Calculated properties

an unsupported (101) nanosheet comprising 8 cationic layers of orthorhombic Pca21-Hf0.5Zr0.5O2 (polar axis c, Hf and Zr in alternate planes, with 1 × (O replaced by N on the positive face and H⁺ added on the negative face) per 37 Å² cell) was studied in HSE06 on r2SCAN+rVV10 geometries (remark: not checked against measurements; sensitive to the arrangement of H), where its vacuum level at the polarization's positive face minus that at its negative face equals 0.46 eV and its change in ionisation energy from the bare film (from the bulk band edge, mean of both faces) equals -0.45 eV.